Computed values

| Crystal | Case | Theory | Remark | Shortest Ga(adsorbate)-N(surface) bond length [angstrom] | Largest-magnitude change in Ga-C bond length on adsorption (signed) [angstrom] |
|---|---|---|---|---|---|
| GaEt3 adsorbed on amorphous Si3N4 with 4.3 NH2 and 4.3 NH per nm² | non-dissociative adsorption, θ = 0.86 nm⁻² | r²SCAN+rVV10 | one small patch, and a learned potential made the glass; the surface is metastable, as it has a lower form | 2.15 | 0.031 |